hybrid DFT (HSE06) run on europium borohydride (010) in Pbcn, terminated by 2 H over Eu, from the bulk band edges finished: electron affinity = 1.47 eV
r²SCAN+rVV10 run on PbS0.114Te0.886 in Fm-3m, randomly mixed alloy finished: mixing energy = 14.2 meV/atom, interaction parameter = 0.281 eV per shared site, density = 8.07 g/cm³, volume above Vegard's law = 0.3 %
DFT (r2SCAN) run on MnU2N3 (101) in Immm, terminated by U over N finished: work function = 2.35 eV
hybrid DFT (HSE06) run on gallium monoarsenide, H_i–O_As pair (remark: shallow levels aren't counted) finished: highest stable charge = 2 e, lowest stable charge = 0 e
r²SCAN with HSE06 band edges run on Mg2GaSbN4 in Pmn21, Nd on Mg's site, in equilibrium with the phases into which the crystal would decompose finished: formation energy with Fermi level at valence band top (charge +1) = -0.18 eV, formation energy with Fermi level at valence band top (charge 0) = 2.42 eV
hybrid DFT (HSE06) run on Hf3O3N2 in Cmcm, N vacancy (remark: further charges may be stable) finished: transition level above valence band (0/-1) = 4.08 eV, transition level below conduction band (0/-1) = 0.50 eV, transition level above valence band (-1/-2) = 4.37 eV, transition level below conduction band (-1/-2) = 0.21 eV
DFT (r2SCAN) run on KZn4P3 in R-3m, neutral V_P defect, P-rich growth, Wyckoff site 3b at x = 0, y = 0, z = 0.5 finished: unrelaxed formation energy = 2.74 eV
DFT (r2SCAN) run on Sc3Si5 (101) in Fdd2, terminated by a half-occupied layer of Si over 2 Si finished: mean surface energy = 1.09 J/m², mean tensile surface stress averaged over directions = 0.9 N/m
DFT (r2SCAN) run on CrPd5As (001) in P4/mmm, terminated by 2 Pd over CrPd finished: work function = 4.88 eV
hybrid DFT (HSE06) run on KNbOBr2Cl2 in C2 finished: theoretical layer band gap = 3.08 eV
r²SCAN+rVV10 run on K2NaInSb2 (010) in Cmce, terminated by K over Sb finished: outer atoms move out from slab middle (K) = -0.04 Å
hybrid DFT (HSE06) run on barium cadmium tantalate (0001) in P-3m1, terminated by a half-occupied layer of Cd over Ba, from the bulk band edges finished: electron affinity = -0.38 eV